First-principles data

DFT (r2SCAN) gives an H atom (neighbours Zn at 1.81 Å (which has 4 O), Zn at 1.94 Å (4 O); nearest O at 2.32 and 2.58 Å) with the most spin in its sphere at interstitial H (charge 0; as H on metal; nearest metals Zn at 1.8 Å, Zn at 1.9 Å, Ga at 2.5 Å, Zn at 2.8 Å and Ga at 3.2 Å) in a-InGaZnO4 (cooling rate 3 K/ps) (remark: a learned potential made the glass; the structure isn't a minimum in HSE06; this form is never the stable one in HSE06) an isotropic ¹H hyperfine coupling of 779 MHz, a principal ¹H hyperfine value (smallest in size) of 778 MHz, a principal ¹H hyperfine value (middle in size) of 779 MHz and a principal ¹H hyperfine value (largest in size) of 781 MHz.